BSG (Si30B8O72, B:Si = 4:15), one CO2 molecule, at one cell's bottleneck, in a ring of 8 Si, 2 B and 10 O atoms, centred 1.78 Å from the nearest atom of the undisturbed glass, closest contact C to O 2.39 Å | r2SCAN+rVV10 (remark: not checked against measurements; the glass is a bond-switching model; a lower site may be missing) | E_a for diffusion (highest transition state on the easiest route through the glass vs. the most stable site) 1.39 eV
non-crystalline GeSe2, one N2 molecule | rev-vdW-DF2 on r2SCAN+rVV10 geometries (remark: not checked against measurements; a learned potential made the glass; in some cells counted from a lower form of the glass, or the top is approximate, as no saddle converged) | median diffusion barrier over 5 cells (highest point on the lowest-barrier path through the glass, relative to the lowest-energy site) 0.83 eV
amorphous Si40O70 (SiOₓ, x = 1.75), one He atom | rev-vdW-DF2 on r2SCAN+rVV10 geometries (remark: not checked against measurements; the glass is a bond-switching model; in some cells a structure isn't fully relaxed) | median diffusion barrier over 5 cells (highest point on the lowest-barrier path through the glass, relative to the lowest-energy site) 0.32 eV